DFT results

HSE06 predicts that F-43m InP(110) on I-42d AgInSe2(110) (remark: not checked against measurements) has a valence band lineup (film measured from the substrate) of 0.03 eV and a conduction band lineup (film measured from the substrate) of 0.53 eV.

r²SCAN+rVV10 predicts that I-4 Ti3Ge(101) deposited on R-3c InF3(01-12) (remark: this method failed a lab check: work of separation) has a work of separation per unit area of 3.70 J/m².

r²SCAN+rVV10 gives Cmcm Sr2Ta2O7(010) deposited on Pnnm FeSe2(101) a work of separation per unit area of 0.37 J/m², a shortest nearest-neighbour distance across the interface of 3.13 Å and an interface dipole of 0.24 eV.

r²SCAN+rVV10 with HSE06 band edges predicts that P-3m1 HfSe2(0001) with a R-3m GeSb2Te4(0001) overlayer has a valence band lineup (film measured from the substrate) of 0.96 eV.

r²SCAN with HSE06 band edges gives the Co2Si–Si(111) interface, with interfacial Cl (remark: this method failed its lab check) a φBn of 0.65 eV and a φBp of 0.47 eV.

r²SCAN+rVV10 gives P2_1/c Co2Al9(001) deposited on Pm-3m Pd3Sn(100) a work of separation per unit area of 5.15 J/m², a shortest nearest-neighbour distance across the interface of 2.50 Å and a contact potential difference Φ(film) − Φ(substrate) of -0.83 eV.

r²SCAN+rVV10 predicts that Im-3m Ta(110) on F-43m AlAs(110) has a shortest nearest-neighbour distance across the interface of 2.61 Å and an interface dipole of 0.48 eV.

r²SCAN+rVV10 with HSE06 band edges gives Cmcm Pd3S(001) deposited on P-6m2 GaSe(0001) (remark: this method failed a lab check: a barrier's change between two metals on one substrate) a φBn of 0.76 eV and a φBp of 1.02 eV.

r²SCAN+rVV10 predicts that rhombohedral perovskite-structured LaAlO3(11−20) with an Ir(111) overlayer (remark: this method failed a lab check: a work of adhesion's change between two substrates) has an interface separation energy of 1.36 J/m², a work of adhesion Wad (at most 2γ_metal) of 1.36 J/m² and a contact angle θ of 122 deg.

r²SCAN+rVV10 gives P4/mmm TiAl(110) on Ia-3d Y3Al5O12(100) (remark: this method failed a lab check: work of separation) a work of separation per unit area of 1.37 J/m².

HSE06 with spin–orbit coupling gives the interface of Si0.90625Sn0.09375 with Si0.8125Ge0.1875 (substrate: Si0.5Ge0.5(001)) a conduction band lineup (second layer measured from the first layer) of -0.048 eV, a valence band lineup (first layer measured from the second layer) of 0.058 eV, a computed Eg(first layer) of 0.839 eV and a computed Eg(second layer) of 0.849 eV.

r²SCAN+rVV10 with HSE06 band edges predicts that rock salt-structured KBr(110) with a La(111) overlayer has a φBn of 1.14 eV.